yttria (R-3c) by r²SCAN -> isochoric specific heat at 298 K 0.450 J/(g K)